compound & space group & theory & result \\
\hline
ThTeS & P-62m & r2SCAN & compression modulus 87 GPa \\
Zn₅Pt₄ & I4/mmm & r2SCAN & ΔHf -0.39 eV atom⁻¹ \\
Hf₂Sc₄PbO₁₂ & P1 & r2SCAN & ΔHf -3.36 eV atom⁻¹ \\
Ba3IrO6 & R-3c & r2SCAN & mass density 6.54 g/cc; energy relative to competing phases -10 meV atom⁻¹; cohesive energy (E_coh) 5.26 eV atom⁻¹ \\